Simulation summary

When the Au_Cr defect in MoSi2-type AlCr2 (1 out of 18) is calculated with DFT (PBEsol), the substitution energy is 0.55 eV.

When the N_O defect in Al2Zr3O in P4132 (1 out of 4) is calculated with DFT (r2SCAN), the substitution energy is 2.05 eV.